Task: estimate the BLYP result for ordered Cd0.125Zn0.875 in Fm-3m.
Answer: mean atomic volume 17.8 A^3/atom